Q: What does PBE+D3(BJ) give for a neutral Se vacancy defect (Va_Se) (next to 3 V) in NbSe4V (space group No. 187) (24-atom cell)?
A: The average outward displacement of the defect's nearest neighbors is 0.269 angstrom and the largest host-atom relaxation distance is 0.696 angstrom.

Task: estimate the r²SCAN+D3(BJ) result for a neutral Mo vacancy defect (VMo) (site 1 of 4) in Mo4S5Se3 (space group No. 8) (24-atom cell).
Answer: average outward displacement of the defect's nearest neighbors 0.037 angstrom and largest host-atom relaxation distance 0.483 angstrom

Q: What does rev-vdW-DF2 give for a neutral Ge-on-Bi antisite (site 2 of 2) in GeBi4Te7 (space group P-3m1) (36-atom cell)?
A: The average outward displacement of the defect's nearest neighbors is -0.116 angstrom and the largest host-atom relaxation distance is 0.169 angstrom.

Q: What does GGA-PBEsol give for a neutral Y vacancy in YRu2Si2 (space group I4/mmm) (25-atom cell)?
A: The average outward displacement of the defect's nearest neighbors is 0.000 angstrom and the largest host-atom relaxation distance is 0.018 angstrom.

Q: What does r2SCAN meta-GGA give for a neutral Zn-on-Au antisite defect (ZnAu) in beta′-AuZn (32-atom cell)?
A: The average outward displacement of the defect's nearest neighbors is 0.028 angstrom and the largest host-atom relaxation distance is 0.087 angstrom.

Task: estimate the GGA-PBE result for a neutral Bi vacancy defect (VBi) in Bi2O2Se (space group No. 139) (25-atom cell).
Answer: average outward displacement of the defect's nearest neighbors 0.179 angstrom and largest host-atom relaxation distance 0.180 angstrom

Task: estimate the GGA-PBE result for a neutral O vacancy (site 6 of 6) in Zn3AlGaO6 (space group R3m) (33-atom cell).
Answer: average outward displacement of the defect's nearest neighbors -0.085 angstrom and largest host-atom relaxation distance 0.592 angstrom

Task: estimate the r2SCAN meta-GGA result for a neutral Si-on-Ge antisite defect (SiGe) (site 2 of 5) in Ge5N8Si (space group No. 6) (28-atom cell).
Answer: average outward displacement of the defect's nearest neighbors -0.083 angstrom and largest host-atom relaxation distance 0.092 angstrom